DFT results

With r2SCAN+rVV10, we obtain for amorphous Si23As18Se41Te18 (remark: a learned potential made the glass) a mass per unit volume of 3.97 g/cc.
Calculations on non-crystalline Ge₂₅Sb₃₅Se₄₀ with r2SCAN+rVV10 (remark: a learned potential made the glass) yield a density (d) of 5.258 g/cc, a tensile modulus of 28.419 GPa, a mean coordination of 2.920, an average bond length of 2.615 Å and a ΔE_f of -0.063 eV/atom.
Calculations on non-crystalline As₅₃Se₁₇.₄Te₂₉.₆ with a learned potential yield a mass per unit volume of 4.909 g/cc, a number density n of 32.405 atoms/nm³ and a mean coordination number ⟨r⟩ of 2.583.
Calculations on non-crystalline La₀.₅₃Zr₀.₄Te₀.₀₇O₁.₇₃₅ with r2SCAN+rVV10 (remark: a learned potential made the glass) yield a mass per unit volume of 5.80 g/cc.
With r2SCAN+rVV10, we obtain for non-crystalline B₀.₃₅Si₀.₃₃Al₀.₃₂OxNy (N/(N+O) = 0.38) (remark: a learned potential made the glass) a density (d) of 2.572 g/cc, a tensile modulus of 115.735 GPa, a mean cation coordination number of 3.762, an average bond length of 1.668 Å and a ΔE_f of -2.118 eV/atom.
With r2SCAN+rVV10, we obtain for amorphous Si78Mg22 oxynitride with 62% N (remark: a learned potential made the glass) a density (d) of 2.902 g/cc, a tensile modulus of 183.432 GPa, a mean cation coordination number of 4.203, an average bond length of 1.809 Å and a ΔE_f of -1.760 eV/atom.
Calculations on amorphous Sb59Sn6Se35 with r2SCAN+rVV10 (remark: a learned potential made the glass) yield a density (d) of 5.754 g/cc, a tensile modulus of 26.215 GPa, a mean coordination of 2.903, an average bond length of 2.789 Å and a ΔE_f of -0.060 eV/atom.
Calculations on a-Ni₀.₈Pd₀.₂ with r²SCAN (remark: a learned potential made the glass) yield a mass per unit volume of 9.63 g/cc.
Calculations on non-crystalline Si₀.₈₁Al₀.₁₉O₁.₉₀₅ with r2SCAN+rVV10 (remark: a learned potential made the glass) yield a density (d) of 2.299 g/cc, a tensile modulus of 73.914 GPa, a mean cation coordination number of 4.000, an average bond length of 1.640 Å and a ΔE_f of -2.993 eV/atom.
Calculations on amorphous Ga95In5 oxide with r2SCAN+rVV10 (remark: a learned potential made the glass) yield a density (d) of 5.361 g/cc, a tensile modulus of 122.176 GPa, a mean cation coordination number of 4.667, an average bond length of 1.908 Å and a ΔE_f of -1.993 eV/atom.
With r2SCAN+rVV10, we obtain for amorphous Si65Mg35 oxide (remark: a learned potential made the glass) a density (d) of 2.579 g/cc, a tensile modulus of 82.008 GPa, a mean cation coordination number of 4.220, an average bond length of 1.775 Å and a ΔE_f of -2.960 eV/atom.
With a learned potential, we obtain for non-crystalline Y₀.₄₃Si₀.₃₈Al₀.₁₉OxNy (N/(N+O) = 0.1) a mass per unit volume of 3.853 g/cc, a number density n of 76.198 atoms/nm³ and a mean cation coordination number of 5.182.